DFT results

r2SCAN predicts that Hf3Te (Pm-3n) has a density of states within about 0.2 eV of the Fermi level of 1.068 states/eV per atom.
HSE06 predicts that ZrNbSe4 (P2/m) has a density of states within about 0.4 eV of the Fermi level of 0.355 states/eV per atom.
r2SCAN predicts that Co4Ga3Ge (P4/mmm) (under uniaxial strain of +0.5% in the [110] direction) has a net magnetic moment of 0.30 μB/atom.
HSE03 gives ZrPtPdZn (F-43m) a computed band gap of 0.00 eV.
GFN1-xTB (tight binding) predicts that SnGe3 (R-3m) (+1% uniaxial strain along [11-20]) has an energy relative to the unstrained cell of 0.552 meV/atom and a uniaxial stress, positive in tension of 0.634 GPa.
SCAN predicts that ordered Sn0.75Ge0.25O2 (R-3) has an energy of mixing from SnO2 and GeO2 in the Pa-3 structure of 3.534 meV/atom.
PBEsol gives YCu2Sn (Fm-3m) a density of states within about 0.2 eV of the Fermi level of 0.275 states/eV per atom, a mean Fermi velocity of 9.047 10⁵ m/s, a shear modulus (Hill average) of 39.01 GPa, a Young's modulus (Hill average) of 103.6 GPa, a Drude plasma energy (mean over directions) of 5.806 eV and a resistivity times mean free path, ρλ (mean over directions) of 13.55 10⁻¹⁶ Ω m².
SevenNet-l3i5 (machine-learned potential) gives RbScIn2Cl6 (R3) an elastic constant C11 of 14.13 GPa, an elastic constant C12 of 11.15 GPa, an elastic constant C13 of 3.09 GPa, an elastic constant C33 of 6.35 GPa and an elastic constant C44 of 3.74 GPa.